Y3MgAgAu2Ga2 (Amm2) by DFT (r2SCAN) => abs. cross section per particle volume (small sphere in water, 400–700 nm) 17 μm²/μm³, abs. cross section per particle volume (small sphere in water, 700–1350 nm) 4.4 μm²/μm³